Compound, System, Method, Remark, Ground-state Bader charge of W [e], Bader charge of W with the core hole (hole charge included) [e]
0.5 ML O(3-fold hollow)/W(110)-(2×1), "surface W atom (bonded to 2 O and 10 W, and to N of the adsorbate; 1.1 Å below the adsorbate-free surface's top heavy atom) beside the adsorbed product of the step SiMe3(NMe2) → SiMe3* + NMe2*, areal coverage of 0.88 per square nanometer", r2SCAN on r2SCAN+rVV10 geometries, the product may have lower forms, 0.87, 0.31